Calculated properties

Compound, System, Theory, Remark, Emission bandwidth at 300 K for electron capture by a center of charge 0 [eV]
benitoite-type KMgO9P3, K-on-Mg antisite, r2SCAN with HSE06 band edges, further charges may be stable, 0.85